Formula; Case; Functional; Remark; Result
slab model of the orthorhombic Pbcn Hf0.5Zr0.5O2 (100) surface (free-standing, 6 cation layers); indexing cell: 4.9 × 5.7 × 5.2 Å, cation order: alternating Hf/Zr planes, biaxial strain: -3%, adsorbates: none; r²SCAN on r²SCAN+rVV10 geometries; "not checked against measurements; it may have no barrier to the lower form; only metastable"; "surface energy (mean of both faces, relative to the equally strained crystal) 2.08 J/m²; energy relative to the bulk monoclinic (P21/c) phase without strain 751.5 meV per cation; magnitude of the difference between its faces' vacuum levels 0.27 eV"
interstitial H near the interface of SiO2 on Si(001) (model 2); 1.1 Å into the Si from interface 1, bonded to 2 Si at charge +1, bonded to 1 Si at charge -1; DFT-r2SCAN; "one site in one model; a metastable level in HSE06; includes a wider rearrangement of the stack; its depth differs with its charge; the same calculation in HSE06 missed its lab check"; transition level above valence band of Si (0/-1) 0.53 eV